formula & symmetry & method & B0 [GPa] \\
\hline
HgPdO2 & C2/m & r²SCAN+rVV10 & 83 \\
ilmenite-type MnZnO3 & - & r2SCAN & 195 \\
AgHg2AlO4 & P-421c & r²SCAN+rVV10 & 64 \\
orthorhombic BaSrSn intermetallic & Pnma & r²SCAN+rVV10 & 27 \\